Calculated properties

## ZnAg₄Ca in Pmma
DFT (r2SCAN) results
energy width ΔE of the hyperbolic window: 0.00 eV
mean imaginary part of the interband dielectric function from 800 to 2500 nm: 51

## TaYGe in I4/mmm
DFT (r2SCAN) results
DOS(E_F) (with SOC): 0.53 per eV per atom

## HgK₃Br₅ in I4/mcm
r2SCAN+rVV10 results
potassium 3p occupation number per atom: 6.0
normalized first moment of the occupied K 3p projected density of states about the VBM: -12.61 eV
mercury 5d occupation number per atom: 10
normalized first moment of the occupied Hg 5d projected density of states about the VBM: -6.17 eV
bromine 4p occupation number per atom: 5.7
normalized first moment of the occupied Br 4p projected density of states about the VBM: -1.55 eV

## Ti₃V₂WP₆O₂₄ in R3
r2SCAN+U results
splitting between the top valence band and the next same-spin band: 0.22 eV
ΔE to VB top of opposite spin: 0.18 eV

## C12H12EuNaO12 in C2221
r2SCAN+rVV10 results
average Na Bader charge: 0.91 e
average Eu Bader charge: 2.21 e
average H Bader charge: 0.36 e
average C Bader charge: 0.64 e
average O Bader charge: -1.26 e

## Ru3CuGa4 in Pmmm
DFT (r2SCAN) results
color coordinate L*: 76
a* value: -3
CIELAB b*: 6
C* (CIELAB color): 6

## NpTl₃Se₃ in P2₁/m
r2SCAN+rVV10 results
average volume per atom: 32.6 Å³ per atom

## RbNaIn2I6 in R3
r2SCAN+rVV10 results
magnitude of the Na quadrupole coupling constant: 0.365 MHz
max. NQR freq. (Na): 0.183 MHz

## MnFe3V2(PO4)6 in P1
r2SCAN+U results
m*_DOS (electrons): 7.1 m_e
effective conduction band density of states (300 K): 4.8e+20 per cm³
spacing of the two lowest conduction bands in the spin channel of the CBM: 0.02 eV
spin splitting between the conduction band edges: 0.07 eV
m_h: 21 m_e
hole DOS effective mass: 9.4 m_e

## RhMn₂Si in F4̄3m
DFT (r2SCAN) results
reflectance trough wavelength: 690 nm
reflectivity at the dip wavelength: 48 %

## Ta₂NiSr₃O₉ in P3̄m1
r2SCAN+U shifted to the HSE06 gap results
RI at 589 nm (polarization ⊥ c): 2.07
n (E ∥ c, λ = 589 nm): 2.06

## Sc₄As₃P in Cmmm
DFT (r2SCAN) results
ε_1 at 633 nm: 8.4
Im(ε) at 633 nm: 14

## C₈H₂₂Al₂F₂N₂O₈P₂ in P1̄
r2SCAN+rVV10 results
elastic constant C24: 0.8 GPa
elastic constant C25: -0.7 GPa
elastic constant C26: 2.4 GPa
elastic constant C34: 1.9 GPa
elastic constant C35: -1.8 GPa
elastic constant C36: 1.7 GPa

## W₂LuLiO₈ in P2/c
DFT (r2SCAN) results
hole effective mass along a direction 20° from [101̄]: 2.6 m_e
b-axis hole mass m_h,b: 2.7 m_e
hole effective mass along a direction 23° from [101]: 9.9 m_e

## C₁₈H₁₂BrN₅O in P1̄
r2SCAN+rVV10 results
carbon 2p occupation number per atom: 2.7
normalized first moment of the occupied C 2p projected density of states about the VBM: -4.73 eV
hydrogen 1s occupation number per atom: 0.7
normalized first moment of the occupied H 1s projected density of states about the VBM: -5.38 eV
oxygen 2p occupation number per atom: 4.6
normalized first moment of the occupied O 2p projected density of states about the VBM: -2.93 eV

## V₂SnO₆ in C2/m
DFT (r2SCAN) results
electric field gradient V_zz at Sn: 11.0 ×10²¹ V/m²
EFG asymmetry (Sn): 0.37
electric field gradient V_zz at V: -5.49 ×10²¹ V/m²
EFG asymmetry (V): 0.97
magnitude of the V quadrupole coupling constant: 6.91 MHz
max. NQR freq. (V): 1.33 MHz